Calculated properties

| Formula | Method | Pt-F distance to the leaving ligand in the reactant [Å] | Total Wiberg-Mayer bond order to the leaving ligand | Relaxed force constant of the bond that breaks [N/m] | Bader charge on the leaving ligand in the reactant [e] | Electronic dissociation energy to unrelaxed fragments [kJ/mol] |
|---|---|---|---|---|---|---|
| the gas-phase reaction PtF3 → PtF2 + F | PBE0-D3(BJ) | 1.867 | 0.77 | 441 | -0.46 | 218 |